First-principles data

Q: What does N12-SX give for a neutral O vacancy (site 3 of 3) in Mn4SnO8 (C2/m) (26-atom cell) (remark: not the ground state)?
A: The computed largest eigenvalue gap in the neighborhood of the Fermi level is 2.007 eV, the computed highest occupied to lowest unoccupied eigenvalue gap is 2.007 eV, the total magnetic moment per cell is 32 μ_B and the largest atomic spin magnetic moment is 4.205 μ_B.

Task: estimate the HSE06 result for hexagonal Ba2IrO6 (P63mc).
Answer: N(E) within ~0.4 eV of E_F 0.505 states/eV per atom

Task: estimate the PBEsol result for tetragonal SrMoF6 (I4/m).
Answer: net magnetization 0.2 μ_B/atom

Task: estimate the r2SCAN result for tetragonal ZrNbPd12Sb2 (I4/mmm).
Answer: volume 16 Å^3/atom

Task: estimate the r2SCAN result for the (010) surface of FeN2 (Pnnm) (9.1 Å film).
Answer: surface formation energy 1.1 J/m²

Task: estimate the PET-OMat-S (machine-learned potential) result for a (010) slab of orthorhombic Sc2SbBi (Pbcm) (7.2 Å thick film).
Answer: surface formation energy 0.7 J/m²

Q: What does PBEsol give for a (10-10) slab of hexagonal CuIn (P6/mmm) (10.7 Å thick film)?
A: The E_vac − E_F is 4.4 eV.

Q: What does HSE06 give for the (11-20) surface of ZnAlPS (R3m) (13.4 Å film)?
A: The computed E_gap is 2.6 eV.

Q: What does r2SCAN+SOC give for Sc replacing Ta (ScTa) in cubic Ta3Al2C (P4132) (sublattice concentration 1/12)?
A: The energy of substitution is 0.1 eV.

Task: estimate the LDA result for Ag replacing Zn (AgZn) (next to 3 In and 6 Sc) in trigonal ScZnIn (P31m) (sublattice concentration 1/9).
Answer: N(E) within ~0.4 eV of E_F 0.654 states/eV per atom

Q: What does AM05 give for monoclinic ordered Rb0.5K0.5SbS2 (C2) (remark: doubtful: it includes the strain energy of another functional's geometry)?
A: The ΔE_f is -0.8 eV per atom.

Task: estimate the r2SCAN result for Se replacing Ag (SeAg) in chalcopyrite AgGaTe2 (sublattice concentration 1/8).
Answer: c 12.14 Å and change in cell volume per atom 0.537 %

Q: What does r2SCAN give for a (110) slab of tetragonal SrSc4Ni5 (P4/mmm) (9.0 Å thick film)?
A: The N(E) within ~0.2 eV of E_F is 0.652 states/eV per atom.

Q: What does r2SCAN+D3(BJ) give for an ultrathin sheet of monoclinic ordered In0.75Ga0.25Se (Cm) (1-layer slab)?
A: The mean nearest-neighbour (NN) spacing is 2.570 Å, the height difference Δz between the highest and lowest atoms is 5.316 Å, the lattice parameter a is 3.945 Å and the cell length b is 6.848 Å.

Q: What does HSE06 give for cubic Cd4Al6O12Te (I-43m)?
A: The computed largest eigenvalue gap in the neighborhood of the Fermi level is 3.869 eV and the computed highest occupied to lowest unoccupied eigenvalue gap is 3.869 eV.

Task: estimate the HSE06 result for a (110) slab of orthorhombic IrRh (Pmmn) (11.0 Å thick film) (remark: doubtful: it includes the strain energy of another functional's geometry).
Answer: surface formation energy 2.6 J/m²

Task: estimate the LDA result for a (100) slab of tetragonal ordered Cd0.5Hg0.5S (P-4m2) (10.4 Å thick film).
Answer: EA 4.9 eV

Q: What does HSE06 give for orthorhombic ordered WSe0.5Te1.5 (Pmc21)?
A: The computed E_gap is 1.3 eV.

Q: What does HSE06 give for a (10-10) slab of hexagonal GdNiAl (P-62m) (11.8 Å thick film)?
A: The E_vac − E_F is 3.0 eV.

Q: What does HSE06 give for a (11-20) slab of hexagonal TaCrB4 (P6/mmm) (7.6 Å thick film) (remark: doubtful)?
A: The E_vac − E_F is 5.2 eV.

Q: What does BEEF-vdW give for the (10-10) surface of SrNiCu2Ga4 (R-3m) (3.6 Å film)?
A: The N(E) within ~0.2 eV of E_F is 0.520 states/eV per atom.

Task: estimate the optB86b-vdW result for tetragonal RuPtNi2Al2 (P4mm).
Answer: N(E) within ~0.2 eV of E_F 0.876 states/eV per atom

Q: What does AM05 give for PtAu2Zn (P4/mmm)?
A: The N(E) within ~0.4 eV of E_F is 0.195 states/eV per atom.

Q: What does PBEsol give for a (10-10)-oriented slab of Pt (roughly 10 angstroms thick)?
A: The lattice parameter a is 2.747 Å, the cell length b is 4.614 Å, the mean nearest-neighbour (NN) spacing is 2.685 Å and the height difference Δz between the highest and lowest atoms is 7.054 Å.

Task: estimate the LDA result for full-Heusler TiRu2Si.
Answer: N(E) within ~0.2 eV of E_F 0.036 states/eV per atom

Q: What does HISS give for a (10-10) slab of beta-Na2ThF6 (5.2 Å thick film)?
A: The EA is 0.8 eV.

Task: estimate the HSE06 result for a neutral P vacancy (site 2 of 3) in In2Ga3P5 (C2) (30-atom cell).
Answer: computed largest eigenvalue gap in the neighborhood of the Fermi level 1.188 eV and computed highest occupied to lowest unoccupied eigenvalue gap 0.000 eV
Experiment gives Ga0.6In0.4P (alloy, F-43m) a band gap of 1.85 eV (approximate, 30-35 nm film made by In ion implantation into GaP(111) and annealing).

Task: estimate the PBEsol result for P replacing As (PAs) in orthorhombic Sc4AsTe3 (Cmmm) (sublattice concentration 1/4).
Answer: energy of substitution -0.4 eV

Q: What does HSE06 give for monoclinic Ti4Ge2AlPb (P2/m)?
A: The N(E) within ~0.4 eV of E_F is 0.411 states/eV per atom.

Task: estimate the PBEsol result for In replacing Pt (InPt) in L12 Pt3Sn (sublattice concentration 1/24).
Answer: energy of substitution 0.9 eV

Q: What does PBEsol give for orthorhombic CsRbPdH2 (Cmcm)?
A: The volume is 24 Å^3/atom.

Q: What does HISS give for a neutral Sn vacancy defect (VSn) (4-fold site) in triclinic SnZnO2 (P-1) (cell size N_atoms = 32)?
A: The computed largest eigenvalue gap in the neighborhood of the Fermi level is 2.088 eV and the computed highest occupied to lowest unoccupied eigenvalue gap is 2.088 eV.